{"compound": "KNaLuF5", "space_group": "P-1, No. 2", "method": "r2SCAN+rVV10", "lowest zone-center optical phonon frequency [cm-1]": 62, "ω_max(Γ) with LO–TO splitting [cm-1]": 488}
{"compound": "KBr3", "space_group": "R-3m", "method": "r2SCAN+rVV10", "theoretical minimum vertical gap between the valence and conduction bands [eV]": 2.38}
{"compound": "BaPtP", "space_group": "P213, No. 198", "method": "r2SCAN+rVV10", "net spin moment [μ_B/atom]": 0.00}
{"compound": "Hf2SeBr5", "space_group": "Amm2, No. 38", "method": "rev-vdW-DF2", "E_f [eV atom⁻¹]": -1.32}
{"compound": "Li2HPO4", "space_group": "Pmn21, No. 31", "method": "DFT (PBEsol)", "theoretical minimum vertical gap between the valence and conduction bands [eV]": 5.31}
{"compound": "Na4Ba3SrH12", "space_group": "Pm, No. 6", "method": "r2SCAN meta-GGA", "net spin moment [μ_B/atom]": 0.00}
{"compound": "Na8PdBi7Sb2", "space_group": "Pm", "system": "wavelength: 633, thickness: 10", "method": "r2SCAN+rVV10", "plasma energy (minimum over polarisation directions) [eV]": 0.75, "second-highest principal plasma energy divided by the highest": 0.89, "energy width ΔE of the transparent range above the lowest plasmon resonance [eV]": 0.00, "R at 633 nm [%]": 66, "plasmonic FOM (−Re ε/Im ε) at 633 nm": 2.25, "perceptual lightness L*": 84}
{"compound": "Li5Cu3Co2O10", "space_group": "C2/m, No. 12", "method": "r2SCAN+U", "volume per atom [A^3/atom]": 8.3}
{"compound": "CaP5", "space_group": "P21/m", "method": "r2SCAN meta-GGA", "frequency of the highest optical mode at q = 0 neglecting LO–TO splitting [cm-1]": 500, "minimum optical vibrational frequency [cm-1]": 90, "phonon ω_rms [cm-1]": 292}
{"compound": "LiCePd6", "space_group": "Fm-3m, No. 225", "method": "r2SCAN meta-GGA", "E_f [eV atom⁻¹]": -0.56}
{"compound": "β-TeO2", "space_group": "Pbca, No. 61", "method": "r2SCAN+D4", "net spin moment [μ_B/atom]": 0.00}
{"compound": "double perovskite La2MgGeO6", "system": "temperature: 300, grain: 20", "method": "r2SCAN meta-GGA", "κ_L along the highest-κ direction at 300 K (r2SCAN, BTE) [W/m·K]": 3.64, "average LTC at 300 K excluding isotope scattering, from r2SCAN Boltzmann transport calculations [W/m·K]": 3.05, "Γ_4ph/Γ_total of heat-carrying phonons at 300 K (r2SCAN, BTE) [%]": 16, "cutoff MFP giving half of the total lattice thermal conductivity at 300 K by the BTE with the r2SCAN meta-GGA [nm]": 5.6}